crystal, symmetry, case, functional, remark, result
Sc2I3 (scandium iodide), C2/m, -, rVV10, -, B_0 20 GPa
ScZr4 intermetallic, C2/m, -, r²SCAN, -, density of states within about 0.4 eV of the Fermi energy 1.381 states/eV per atom
CaNi2Ga intermetallic, P63/mmc, "(10-10) surface, 10.6 Å film", vdW-DF2, doubtful, density of states within about 0.2 eV of the Fermi energy 0.767 states/eV per atom
TaSn3S8, P2/m, "Cl substituting for S (site 1 of 4), 1 in 16", PET-OMat-S (machine-learned potential), doubtful: it includes the strain energy of another functional's geometry, substitution energy -0.5 eV
RhSb3S8, R-3m, -, rMS-RPBEl, doubtful: it includes the strain energy of another functional's geometry, formation enthalpy -0.1 eV per atom
FrPbBi intermetallic, Imm2, "(010) surface, 7.2 Å film", PBEsol, -, EA 3.0 eV
Zr2TiS2Se4, C2/m, -, HSE06+D3(BJ), -, calculated band gap E_g 0.8 eV
Ga3SeS2, -, nanosheet, LDA, doubtful, EA 4.1 eV
TiNbO4 (titanium niobium oxide), I41md, "(110) surface, 4.7 Å film", LDA, -, density of states within about 0.2 eV of the Fermi energy 0.631 states/eV per atom
ZrCuAl intermetallic, P-62m, -, r2SCAN+D3(BJ)-ATM, -, formation enthalpy -0.5 eV per atom
ordered K0.5Na0.5C, Pnma, "strontium on the potassium site (Sr_K), 1 in 8", TM, doubtful: it includes the strain energy of another functional's geometry, substitution energy 0.6 eV
inverse Heusler Fe2CoGe, -, "(110) surface, 4.0 Å film", HSE06, doubtful, work function φ 4.5 eV
CoIrPd6Zn8 intermetallic, I4/mmm, -, MACE-MPA-0 (machine-learned potential), doubtful: it relaxed to a cell whose proportions differ from the given one's by over 8%, atomic volume 14 A^3/atom
Ta6Nb5 intermetallic, C2/m, -, r2SCAN+rVV10, -, density of states within about 0.4 eV of the Fermi energy 1.298 states/eV per atom
Sc3Ir2Co intermetallic, Cmmm, "(010) surface, 6.7 Å film", PBEsol, -, work function φ 4.1 eV
T′-lanthanum cuprate, I4/mmm, "boron on the copper site, 1-in-5 replacement", PBEsol, -, substitution energy -3.8 eV